| formula | symmetry | system | functional | result |
|---|---|---|---|---|
| Be8CoIrAl2 | P-4m2, no. 115 | 2/2 superlattice | M08-SO | calculated band gap 2.45 eV |
| CaPbCu4O6 | P2_1/m, no. 11 | 2/2 superlattice | DFT-r2SCAN | cell volume per atom 13.2 Å^3/atom |
| AgRuRh2Co2 | Pmm2, no. 25 | 1/1 superlattice | PBEsol+DMFT | largest long-lived d-shell local moment in the paramagnetic state 1.071 μB; largest unscreened (instantaneous) d-shell local moment 1.738 μB; ratio of the quasiparticle effective mass to the band mass 1.986 |
| Rb2SrCaAs2 | P-4m2 | - | DFT-r2SCAN | cell volume per atom 37.4 Å^3/atom |